[DFT-r2SCAN] Y3ZrS6 (R-3): average net Bader charge per Y atom = 2.04 e, average net Bader charge per Zr atom = 1.99 e, average net Bader charge per S atom = -1.35 e
[DFT-r2SCAN] tetragonal Sr-Ag-In compound Sr₅Ag₄In (P4/mmm): average net Bader charge per Sr atom = 1.29 e, average net Bader charge per Ag atom = -1.27 e, average net Bader charge per In atom = -1.35 e
[DFT-r2SCAN] rhombohedral La-Sc compound LaSc₅ (R32): average net Bader charge per La atom = -1.21 e
[r2SCAN+rVV10] trigonal radium strontium phosphide RaSr₂P₂ (P3̄m1): average net Bader charge per Ra atom = 1.37 e, average net Bader charge per Sr atom = 1.38 e, average net Bader charge per P atom = -2.06 e
[DFT-r2SCAN] tetragonal Zr-Ga compound Zr₂Ga (I4/mcm): average net Bader charge per Zr atom = 0.78 e, average net Bader charge per Ga atom = -1.55 e
[r2SCAN+U] Cr2(PO4)3 (R-3): average net Bader charge per Cr atom = 2.25 e, average net Bader charge per P atom = 3.91 e, average net Bader charge per O atom = -1.35 e
[DFT-r2SCAN] ZrNiBN (P4/nmm): average net Bader charge per Zr atom = 2.05 e, average net Bader charge per Ni atom = -0.26 e, average net Bader charge per B atom = 0.30 e, average net Bader charge per N atom = -2.09 e
[r2SCAN+rVV10] orthorhombic LuSBr (Pmmn): average net Bader charge per Lu atom = 2.01 e, average net Bader charge per S atom = -1.33 e, average net Bader charge per Br atom = -0.69 e
[DFT-r2SCAN] trigonal La-Co-In compound La₉Co₂In₃ (P3̄m1): average net Bader charge per La atom = 0.93 e, average net Bader charge per Co atom = -1.37 e, average net Bader charge per In atom = -1.89 e
[DFT-r2SCAN] tetragonal Mn-Ir-Pt-Al compound MnIrPtAl (I4̄m2): average net Bader charge per Mn atom = 0.96 e, average net Bader charge per Ir atom = -1.60 e, average net Bader charge per Pt atom = -1.49 e, average net Bader charge per Al atom = 2.12 e
[DFT-r2SCAN] WAl4 (Cm): average net Bader charge per W atom = -4.46 e, average net Bader charge per Al atom = 1.11 e
[DFT-r2SCAN] tetragonal Ti-V-Mn-Co compound TiVMnCo (P4mm): average net Bader charge per Ti atom = 1.25 e, average net Bader charge per V atom = 0.83 e, average net Bader charge per Mn atom = -0.95 e, average net Bader charge per Co atom = -1.12 e